rhodium trifluoride (RhF₃) (R3̄c), temperature: 300
functional: r2SCAN
share of the heat-carrying phonons' scattering that is by four-phonon collisions at 300 K by the Boltzmann equation in r2SCAN: 10 %
free path beyond which half of the heat is carried at 300 K by the Boltzmann equation in r2SCAN: 65.2 nm

NaTaS2 (P63/mmc), temperature: 300
functional: r2SCAN
share of the heat-carrying phonons' scattering that is by four-phonon collisions at 300 K by the Boltzmann equation in r2SCAN: 7 %
free path beyond which half of the heat is carried at 300 K by the Boltzmann equation in r2SCAN: 68.5 nm